We ran r2SCAN on tetragonal intermetallic MgRhPtSn in I4̄m2 and found that its imaginary dielectric function ε2 (interband only) at 0.5 eV is 18, its imaginary dielectric function ε2 (interband only) at 0.75 eV is 28, its imaginary dielectric function ε2 (interband only) at 1 eV is 18, its imaginary dielectric function ε2 (interband only) at 1.25 eV is 14, its imaginary dielectric function ε2 (interband only) at 1.5 eV is 12 and its imaginary dielectric function ε2 (interband only) at 2 eV is 11.

We ran r2SCAN on Y2RuPd in P4/mmm and found that its ΔHf is -0.62 eV atom⁻¹.

When triclinic C₄₀H₂₈N₂NiO₆ in P1̄ is calculated with r2SCAN+rVV10, the V/N is 9.4 Å³/atom.

We ran r2SCAN+U on CuSbTeO6 in P-31c and found that its magnetic moment is 0.00 μ_B/atom.

We ran r2SCAN+rVV10 on Sr2Sc2Bi2As in I4/mmm and found that its lightness (L*) is 69, its CIELAB red-green coordinate a* is 0.00, its color parameter b* is -5 and its chroma C* is 5.

We ran r2SCAN shifted to the HSE06 gap on tetragonal Na₂CdSiS₄ in I4̄ and found that its static refractive index n(0) is 2.03, its electronic dielectric constant is 4.14, its refractive index at 589 nm is 2.11, its optical birefringence (λ → ∞) is 0.028, its optical anisotropy Δn (589 nm) is 0.025 and its Abbe value is 20.

We ran r2SCAN on trigonal Eu₂ZnCoO₂Se₂ in P3m1 and found that its calculated insulating-spin bandgap is 1.56 eV.

We ran r2SCAN on cubic intermetallic HfNi₄Cu in F4̄3m and found that its mean atoms-in-molecules (AIM) charge on Hf is 1.73 e, its mean atoms-in-molecules (AIM) charge on Ni is -0.41 e and its mean atoms-in-molecules (AIM) charge on Cu is -0.10 e.

We ran r2SCAN on orthorhombic yttrium gold silicide (Y₂Au₃Si) in Pmm2 and found that its lightness (L*) is 77, its CIELAB red-green coordinate a* is 0.00, its color parameter b* is 12 and its chroma C* is 12.

We ran r2SCAN on Nb5WMo6 in Immm and found that its volume-normalized absorption cross section of a small nanosphere in water (400–700 nm) is 11 μm²/μm³ and its volume-normalized absorption cross section of a small nanosphere in water (700–1350 nm) is 3.8 μm²/μm³.

We ran r2SCAN shifted to the HSE06 gap on monoclinic BaGa₂Ge₂O₈ in C2/c and found that its index of refraction at 37° to the a-axis for a wavelength of 589 nm is 1.67, its RI at 589 nm (along b) is 1.68 and its principal refractive index at 589 nm (axis inclined 25° to c) is 1.70.

When the 193Ir Mössbauer effect in hexagonal intermetallic Y₃IrAl₃Sn₂ in P6̄2m is calculated with r2SCAN, the δ(Ir) relative to metallic Ir is 0.76 mm/s.